Simulation summary

crystal & case & functional & distance from Ga to N (the 4 nearest N) [Å] & stretching force constant between Ga and N (the 4 nearest N) [eV/Å²] \\
\hline
cubic BN & Ga$_\text{B}$ defect, uncharged & r²SCAN & 1.79 & 21.9 \\